bare Ru(10-10) surface, reaction SiMe3(NMe2) → C5H14NSi* + H* (by C-H scission; SiMe3(NMe2) = (dimethylamino)trimethylsilane), 0.92 nm² surface unit cell | r2SCAN+rVV10 (remark: r2SCAN+rVV10's magnetism here may be an artefact) | Bader charge of the reacting C atom at the transition state: -0.95 e | Bader charge of the reacting H atom at the transition state: -0.04 e
bare W(110) surface, reaction Ru(tmm)(CO)3 → C7H5O3Ru* + H* (by C-H scission; Ru(tmm)(CO)3 = tricarbonyl(trimethylenemethane)ruthenium) at a full inhibitor layer of acetic acid (bound by AcOH → C2H3O2* + ½ H2; 7.4 per nm²), less one molecule per cell,, 1.48 nm² surface unit cell | r2SCAN+rVV10 | Bader charge of the reacting C atom at the transition state: -0.35 e | Bader charge of the reacting H atom at the transition state: -0.23 e